CdCoSeTe (Cm) was studied in HSE, where its magnetic moment equals 0.0 μB per atom.
Within GGA-PBE, L12 FeNi3 ((001) plane strained biaxially by +2%, remaining dimensions unchanged) is found to have a density of states within about 0.2 eV of the Fermi level of 0.750 states/eV per atom, a spin polarisation near the Fermi level of -59.37 %, a largest spin moment on one atom of 2.998 μB, an energy relative to the unstrained cell of 10.59 meV/atom and a mean in-plane stress, positive in tension of 7.745 GPa. Experiment gives unstrained FeNi3 (Cu3Au type, Pm-3m) an ordered moment of 2.99 μB (for Fe, ordered state).
ZrRb4Se4 (P-43m) (+2% (110) biaxial strain) was studied in GGA-PBEsol, where its energy relative to the unstrained cell equals 2.222 meV/atom and its mean in-plane stress, positive in tension equals 0.488 GPa.
Within GGA-PBE, WTaCN (Cm) (with the lattice vectors of TaNbCN) is found to have a mean distance to the nearest neighbour of 2.216 Å and a mean distance from the W site to its 6 nearest neighbours of 2.249 Å.